DFT-r2SCAN predicts that a (1 0 0) slab of orthorhombic LaZn₂GaGe in Imm2, orthorhombic (8.5 Å slab) has a work function of 4.0 eV.
DFT-HSE06 gives the (100) surface of Y4AsTe3 in I4/mmm (15.0 Å film) a work function of 2.9 eV.
DFT-PBEsol gives a (112̄0) slab of rhombohedral AgZn₂Ga in R3m, rhombohedral (8.7 Å slab) a work function of 4.2 eV.
r²SCAN+D3(BJ)-ATM gives a (0 0 1) slab of tetragonal VCu₂ in I4/mmm, tetragonal (11.3 Å slab) a work function of 4.1 eV.
HSE12 predicts that a (110)-oriented slab of ordered W₀.₅Mo₀.₅Ge₂ (~9 Å thick) has a work function of 4.3 eV.
DFT-HSE06 predicts that a (1 0 0) slab of tetragonal CaAg₂Zn₂ in I4/mmm, tetragonal (8.2 Å slab) has a work function of 3.7 eV.
DFT-PBEsol gives a (1 0 0) slab of orthorhombic Co₂Cu₅ in Immm, orthorhombic (3.7 Å slab) a work function of 4.6 eV.
DFT-r2SCAN predicts that a (0 1 0) slab of monoclinic TaMoN in Cm, monoclinic (7.3 Å slab) has a work function of 3.8 eV.
GAM predicts that the (110) surface of Ta3WMo2 in P4/mmm (4.5 Å film) has a work function of 4.5 eV.
DFT-r2SCAN gives a (1 1 0) slab of tetragonal Ta₂NbWC₄ in P4mm, tetragonal (8.8 Å slab) a work function of 3.7 eV.
MS-PBEl predicts that a (1 1 0) slab of tetragonal Mg₃HfPd₄ in P4/mmm, tetragonal (11.5 Å slab) has a work function of 4.0 eV.
optB88-vdW gives a (1 0 1) slab of tetragonal NbRu₃Ge₂ in P4/mmm, tetragonal (11.4 Å slab) a work function of 4.7 eV.
HSEsol predicts that a (101̄0)-oriented slab of ordered Ba₀.₅Sr₀.₅ (~11 Å thick, outermost Ba replaced by Cs) has a work function of 2.2 eV.
r²SCAN+D3(BJ)-ATM predicts that the (110) surface of RuPt in P4/nmm (3.8 Å film) has a work function of 5.4 eV.
DFT-PBEsol predicts that a (1 0 0) slab of orthorhombic Mg₂LaPd in Cmcm, orthorhombic (10.7 Å slab) has a work function of 3.3 eV.
vdW-DF3-opt1 gives a (0 0 1) slab of orthorhombic Pb₄CdS₅ in Immm, orthorhombic (10.3 Å slab) a work function of 4.6 eV.
r²SCAN+D3(BJ)-ATM gives a (1 0 0) slab of tetragonal Nb₇Mo in I4/mmm, tetragonal (11.5 Å slab) a work function of 4.6 eV.
DFT-PBEsol gives a (0 0 1) slab of orthorhombic La₃Co in Pnma, orthorhombic (6.5 Å slab) a work function of 2.6 eV.
BLYP predicts that a (0 1 0) slab of orthorhombic Pt₄NiGa in Cmmm, orthorhombic (11.1 Å slab) has a work function of 5.0 eV.
DFT-r2SCAN gives a (1 0 0) slab of monoclinic Au₈Zn₂Sn in C2/m, monoclinic (14.1 Å slab) a work function of 4.9 eV.
DFT-PBEsol gives the (010) surface of LaSb2 in P21/c (10.9 Å film) a work function of 3.7 eV.
DFT-HSE06 predicts that a (0 1 0) slab of orthorhombic RuCo₅Al₆ in Cmmm, orthorhombic (6.0 Å slab) has a work function of 4.7 eV.
DFT-HSE06 gives a (1 0 0) slab of orthorhombic Ca₂Pt₂Sn in Immm, orthorhombic (6.7 Å slab) a work function of 3.4 eV.
DFT-PBEsol gives the (010) surface of VPd5 in Cmmm (5.7 Å film) a work function of 4.7 eV.